We ran r2SCAN on orthorhombic Ga₂MnPt₂ (space group Pmmn) and found that its Pt–Ga nearest-neighbor distance is 2.55 Å and its Mn–Pt nearest-neighbor distance is 2.61 Å.

We ran r2SCAN on YHfFe10 (space group Pmmm) and found that its distance between nearest iron atoms is 2.43 Å, its Hf–Fe nearest-neighbor distance is 2.80 Å and its Y–Fe nearest-neighbor distance is 2.92 Å.

When orthorhombic Bi₂Cs₂KTl (space group Ibam) is calculated with r²SCAN+rVV10, the Tl–Bi nearest-neighbor distance is 3.08 Å, the K–Bi nearest-neighbor distance is 3.53 Å and the Cs–Bi nearest-neighbor distance is 3.83 Å.

We ran r²SCAN+rVV10 on monoclinic Ho₂K₃PmSe₆ (space group C2/m) and found that its Ho–Se nearest-neighbor distance is 2.86 Å, its Pm–Se nearest-neighbor distance is 2.93 Å and its K–Se nearest-neighbor distance is 3.23 Å.